Calculated properties

compound & theory & remark & formation energy with CH4(g) and H2(g) as reference states [eV] \\
\hline
cyclo[C(CH2CH3)CH2CHCHCHCH] surface species on ruthenium (10-11) & rev-vdW-DF2 & this method missed its lab check & 4.80 \\